DFT results

Compound  Symmetry  Method  Remark  Result
(10-2)-oriented InSb3Se6 surface  P21/m, #11  the study of adsorption in HSE06 (starting from r2SCAN+rVV10's structures)  at this coverage  adsorption energy of H by HSE06 0.93 eV
Al5Se8  F-43m  DFT (PBEsol)  -  calculated band gap 0.00 eV
CuZn2GaTe4  I-42m  r2SCAN+rVV10  no self-trapped carrier was found  hole self-trapping energy 0.00 eV
Sc31Sr16SbO64  Cm, #8  r2SCAN meta-GGA  -  density 4.61 g/cm³; energy above competing phases 48 meV/atom; cohesive energy 6.57 eV/atom
(103)-oriented WGe2 surface  I4/mmm, #139  r2SCAN meta-GGA  -  surface energy 1.77 J/m2
(112)-oriented Be3Rh4Ti surface  P4/mmm, #123  r2SCAN meta-GGA  -  surface energy 2.51 J/m2
(101)-oriented PtYGe surface  Pnma, #62  r2SCAN meta-GGA  -  surface energy 1.18 J/m2
Pt3Se4  R-3m, #166  r2SCAN+D4  -  density 10.63 g/cm³; energy above competing phases 26 meV/atom; states at Fermi level 0.31 per eV per atom